[r2SCAN+rVV10] HfCl4 on GaN(0001) carrying F at a 3:4 ratio to the top Ga atoms, adsorbed without dissociation, 0.95/nm² (remark: the slab has an unscreened polarization field; a bond of the surface opens): min. d(Cl–Ga), adsorbate Cl to surface Ga = 2.34 Å, min. d(Hf–F), adsorbate Hf to surface F = 2.07 Å, largest change in Hf-Cl bond length on adsorption = 0.330 Å